DFT results

Crystal	Space group	System	Theory	Result
Ru5Pt3	C2/m	-	r²SCAN	formation enthalpy 0.06 eV/atom
IrRh4	I4/m, tetragonal	(110) surface plane, 4.2 Å film	PET-OMAD-S (machine-learned potential)	specific surface energy 2.80 J m⁻²